DFT results

- trigonal Si2CGe in P3m1, (11-20) surface plane, film thickness 6.8 Å: DFT-PBE ionization potential 4.35 eV
- rhombohedral In2AsSb in R3m, (11-20) surface plane, film thickness 11.2 Å: DFT-PBEsol surface energy 0.44 J/m²
- TiPBr in P3m1, sheet, 2 layers: DFT (LDA) (remark: doubtful) electron affinity 4.38 eV
- cubic PdAu7 in Fm-3m: SevenNet-l3i5 (machine-learned potential) energy of mixing from Au and Pd in the Fm-3m structure -41.06 meV/atom, Poisson's ratio (Hill average) 0.438, longitudinal speed of sound in a polycrystal 3.191 km/s, transverse speed of sound in a polycrystal 1.060 km/s, elastic Debye temperature 137.7 K